Simulation summary

| Crystal | System | Theory | Remark | Result |
|---|---|---|---|---|
| substitutional Sn on Cu sites at the (101)[010] symmetric tilt grain boundary of θ-phase CuAl2 | lowest-energy site, one solute atom per 0.92 nm² | r2SCAN | a lower structure of the clean boundary exists | shortest Sn-Cu distance from the solute 2.58 Å; shortest Sn-Al distance from the solute 2.68 Å; Voronoi volume of the Sn solute 17.1 Å³ |
| tin at the coincidence-lattice interface of copper (111) with the nitrogen-terminated (0001) face of WC-type TaN | lowest-energy site, one solute atom per 0.66 nm², 4:3 surface unit cell match, twist angle 30°, TaN strain -0.6% and -0.6% | r2SCAN | an idealized interface, with no sites tried inside the TaN | shortest Sn-Cu distance from the solute 2.59 Å; Bader charge of the Sn solute 0.36 e; Voronoi volume of the Sn solute 12.7 Å³ |
| interfacial Sn in the Cu(111)/Ti-TiN(111) coincidence interface (Ti-terminated TiN) | lowest-energy site, one solute atom per 0.66 nm², 4:3 surface unit cell match, twist angle 30°, TiN strain -2.4% and -2.4% | r2SCAN | an idealized interface, with no sites tried inside the TiN | shortest Sn-Cu distance from the solute 2.51 Å; shortest Sn-Ti distance from the solute 2.84 Å; Bader charge of the Sn solute -0.22 e; Hirshfeld magnetic moment of the Sn solute 0.00 μB; Voronoi volume of the Sn solute 13.5 Å³ |